Calculated properties

We ran DD-PBE0 on HSE06 geometries on Ta at the Zr position (Ta_{Zr}) in monoclinic zirconium oxide (P21/c) (charge 0, spin 1/2, about C1 symmetry, nucleus: Zr with 7 O at 2.06 to 2.27 Å, 3.47 Å from the atom with the most spin) (remark: hardly checked against measurements for such a metal; the isotropic part lacks core polarization) and found that its Zr-91 spin-dipolar hyperfine constant A_dip (A∥ = A_iso + 2A_dip) is -0.49 MHz.
When the Al-vacancy pair (Al_{Si}–V_{O}) in zircon (ZrSiO4) (charge 0, spin 1/2, about Cs symmetry, nucleus: Zr with 7 O at 2.09 to 2.23 Å, 3.07 Å from the atom with the most spin) is calculated with r2SCAN on HSE06 geometries (remark: the isotropic part lacks core polarization; in a test radical the isotropic part was over 25% off the all-electron value), the Zr-91 spin-dipolar hyperfine constant A_dip (A∥ = A_iso + 2A_dip) is -6.08 MHz.
We ran r2SCAN on HSE06 geometries on the La-Y pair (La_{Hf}–Y_{Hf}) in HfZrO4 (HZO) (Pc) (polar orthorhombic phase, Hf and Zr in alternate (001) planes, charge -1, spin 1/2, about C1 symmetry, nucleus: Zr with 7 O at 2.03 to 2.28 Å, 2.07 Å from the atom with the most spin) (remark: this charge is never the stable one; the isotropic part lacks core polarization; in a test radical the isotropic part was over 25% off the all-electron value) and found that its Zr-91 spin-dipolar hyperfine constant A_dip (A∥ = A_iso + 2A_dip) is 0.61 MHz.